We ran HSE06 hybrid DFT on the (101) surface of Cs3Au2Br (P4/mmm) (8.0 Å film) and found that its γ_surf is 0.26 J/m². When the neutral O vacancy (V_O) in Zr₆NO₂ (Pnnm) (36-atom cell) is calculated with r2SCAN meta-GGA, the mean radial shift ⟨Δr⟩ of the defect's first neighbours (negative if inward) is 0.039 Å and the largest displacement of a host atom is 0.056 Å. We ran r2SCAN meta-GGA on a S substitutional on N (S_N) in WN₂ (tungsten dinitride) (Fd3̄m) (1 in 16) and found that its ΔE_sub is 0.32 eV. When Mo₃Cr₂N₅ (P6̄m2) is calculated with r2SCAN meta-GGA, the density of states N(E) averaged over approximately EF ± 0.4 eV is 0.669 states/eV per atom.